Calculated properties

| crystal | symmetry | case | theory | result |
|---|---|---|---|---|
| orthorhombic SiS2 | Ibam | +2% uniaxial strain along [001] | HSE06+D3 | maximum first-shell bond length around sulfur 2.134 Å; average strain perpendicular to the loading direction -0.177 % |
| C8H12S4 | P-1 | at 1 GPa | HSE06+D3 | maximum first-shell bond length around sulfur 1.609 Å; ΔV/V_0 -8.626 % |
| C10H4Br2N4S4 | P2_1/c | at 3 GPa | r2SCAN+D3(BJ) | maximum first-shell bond length around sulfur 1.724 Å; ΔV/V_0 -13.66 % |
| Zn3STe2 | C222 | - | DFT-HSE06 | maximum first-shell bond length around sulfur 2.464 Å |
| Cd4Cu2OS5 | C2/m | at 7.5 GPa | DFT-PBEsol | maximum first-shell bond length around sulfur 2.249 Å; ΔV/V_0 -7.893 % |
| C5H4Br2OS2 | C2/c | at 1 GPa | r2SCAN+D3(BJ) | maximum first-shell bond length around sulfur 1.767 Å; ΔV/V_0 -6.479 % |
| C7H5NS5 | P-1 | -1% uniaxial strain along [100] | r2SCAN+D3(BJ) | maximum first-shell bond length around sulfur 1.701 Å; average strain perpendicular to the loading direction 0.232 % |
| Ag4GeS6Si | P1 | -2% uniaxial strain along [100] | DFT-r2SCAN | maximum first-shell bond length around sulfur 2.638 Å; average strain perpendicular to the loading direction 0.679 % |
| copper germanium sulfide (Cu2GeS3) | Imm2 | at 2.5 GPa | DFT-r2SCAN | maximum first-shell bond length around sulfur 2.336 Å; ΔV/V_0 -2.808 % |
| CdCu2S4Si | Pmn2_1 | - | DFT-HSE06 | maximum first-shell bond length around sulfur 2.565 Å |
| ZrMo3S8 (zirconium molybdenum sulfide) | Imm2 | +2% biaxial strain in the (010) plane | r2SCAN+D3(BJ) | maximum first-shell bond length around sulfur 2.594 Å; perpendicular strain ε_⊥ along the (010) normal -0.726 % |
| In3S4 (indium sulfide) | Cmmm | -3% uniaxial strain along [010] | DFT-r2SCAN | maximum first-shell bond length around sulfur 2.757 Å; average strain perpendicular to the loading direction 0.860 % |
| C6H4S4 | P-1 | - | HSE06+D3 | maximum first-shell bond length around sulfur 1.749 Å |
| Cu2HgS2SeSiTe | Cm | +3% uniaxial strain along [001] | DFT-HSE06 | maximum first-shell bond length around sulfur 2.353 Å; average strain perpendicular to the loading direction -0.973 % |
| MoReS4 (molybdenum rhenium sulfide) | P2_1/m | at 4 GPa | r2SCAN+D3(BJ) | maximum first-shell bond length around sulfur 2.486 Å; ΔV/V_0 -6.594 % |
| Pt3SSe3Te2 | Cm | +2% biaxial strain in the (001) plane | DFT-PBEsol | maximum first-shell bond length around sulfur 2.460 Å; perpendicular strain ε_⊥ along the (001) normal -2.800 % |